Computed values

When Zr3Ni2Si3 (Cmcm) is calculated with r2SCAN meta-GGA, the electric field gradient Vzz at Ni is 1.58 ×10²¹ V/m², the Ni quadrupolar asymmetry parameter ηQ is 0.09, the magnitude of the Ni quadrupole coupling constant is 6.19 MHz and the highest Ni NQR frequency is 3.10 MHz.
When La3SbO3 (C2/m) is calculated with r2SCAN meta-GGA, the stiffness coefficient c11 is 124 GPa, the stiffness coefficient c12 is 67.6 GPa, the stiffness coefficient c13 is 56.1 GPa, the stiffness coefficient c22 is 162 GPa, the stiffness coefficient c23 is 67.7 GPa and the stiffness coefficient c33 is 119 GPa.
We ran r2SCAN meta-GGA on AgMg5O6 (C2/m) and found that its electric field gradient Vzz at Ag is -12.6 ×10²¹ V/m² and its Ag quadrupolar asymmetry parameter ηQ is 0.19.
We ran HSE06 hybrid DFT on BaY2GeN4 (Cmcm) and found that its calculated smallest valence-to-conduction band separation at the same k-point is 1.91 eV and its calculated Eg (with SOC) is 1.85 eV.
When Ca3Sc2(SeO3)6 (R-3c) is calculated with r2SCAN meta-GGA, the rate of change of the band gap with pressure is -20.2 meV/GPa, the calculated hydrostatic deformation potential of the gap (dE_g/dlnV) is 0.98 eV, the calculated logarithmic volume derivative of the minimum direct bandgap is 0.98 eV and the hydrostatic bulk modulus is 48.7 GPa.
When Ti4Ta2Nb2Mo (P-1) is calculated with r2SCAN meta-GGA, the average Bader volume of Ti is 12.4 Å^3, the average Bader volume of Ta is 21.1 Å^3, the average Bader volume of Nb is 20.8 Å^3 and the average Bader volume of Mo is 22.1 Å^3.
When Ta4NiPt (P4/mcc) is calculated with r2SCAN meta-GGA, the real relative permittivity (n² − k²) at 633 nm is 0.15 and the imaginary part of the dielectric constant at a wavelength of 633 nm is 24.
We ran r2SCAN+rVV10 on Na2Ce2US6 (C2/m) and found that its hole mass along the b-axis is 26 mₑ and its hole effective mass along the a axis is 34 mₑ.